Computed values

Ba-Rh-Sn compound Ba$_{2}$Rh$_{2}$Sn (C2/c, no. 15)
functional: r2SCAN
lowest E$_{f}$ (antisite pair): 1.35 eV

Ti7Rh (Im-3m), elements: metals
functional: r2SCAN
lowest E$_{f}$ (antisite pair): -1.00 eV

gallium arsenide (GaAs), elements: metals
functional: r2SCAN+rVV10
lowest E$_{f}$ (antisite pair): 2.66 eV

sodium beryllium arsenide (NaBeAs) (P6$_{3}$/mmc, no. 194)
functional: r2SCAN
lowest E$_{f}$ (antisite pair): 3.30 eV

Gd-Ir-In compound GdIrIn (P$\bar{6}$2m, no. 189)
functional: r2SCAN
lowest E$_{f}$ (antisite pair): 1.46 eV

Sc4PtTe (Pnma)
functional: r2SCAN
lowest E$_{f}$ (antisite pair): 1.72 eV

Lu-Cu compound Lu$_{6}$Cu$_{23}$ (Fm$\bar{3}$m, no. 225)
functional: r2SCAN
lowest E$_{f}$ (antisite pair): 1.58 eV

BaCaGe (Pnma)
functional: r2SCAN
lowest E$_{f}$ (antisite pair): 0.55 eV

Ti-Co compound Ti$_{7}$Co$_{3}$ (P6$_{3}$mc, no. 186)
functional: r2SCAN
lowest E$_{f}$ (antisite pair): 0.55 eV

calcium gallium nitride (CaGaN) (P4/nmm, no. 129), elements: metals
functional: r2SCAN
lowest E$_{f}$ (antisite pair): 2.94 eV

Mn2Co3Si (P63/mmc), elements: metals
functional: r2SCAN
lowest E$_{f}$ (antisite pair): 0.11 eV

silver telluride (AgTe$_{5}$) (Cmcm, no. 63)
functional: r2SCAN+rVV10
lowest E$_{f}$ (antisite pair): 0.29 eV

YNi5 (P6/mmm)
functional: r2SCAN
remark: another defect is cheaper
lowest E$_{f}$ (antisite pair): 4.97 eV

ZrAsTe (Immm, no. 71)
functional: r2SCAN+rVV10
lowest E$_{f}$ (antisite pair): 1.08 eV

Mn11Ge8 (Pnma)
functional: r2SCAN
lowest E$_{f}$ (antisite pair): 1.41 eV

pyrochlore Hg$_{2}$Nb$_{2}$O$_{7}$
functional: r2SCAN
lowest E$_{f}$ (antisite pair): 2.71 eV